Simulation summary

r²SCAN+U gives monoclinic CoPdCl4 [P21/m, monoclinic] a largest atomic moment of 2.68 μB, a magnetisation of 0.00 T and a lead of parallel spins over the best other order of -2 meV per magnetic atom.
r²SCAN+U gives orthorhombic FeMoO4 [Cmcm, orthorhombic] a largest atomic moment of 3.42 μB, a magnetisation of 0.00 T and a lead of parallel spins over the best other order of -7 meV per magnetic atom.
r²SCAN gives hexagonal ReCoNi4 [P-6, hexagonal] a largest atomic moment of 1.60 μB, a magnetisation of 0.00 T, a size of the spin polarisation at Fermi level of 0.0 % and a lead of parallel spins over the best other order of -36.9 meV per magnetic atom.
r²SCAN gives hexagonal Eu2BeGe3 [P6/mmm, hexagonal] a largest atomic moment of 6.83 μB, a magnetisation of 0.00 T, a size of the spin polarisation at Fermi level of 0.0 % and a lead of parallel spins over the best other order of -6 meV per magnetic atom.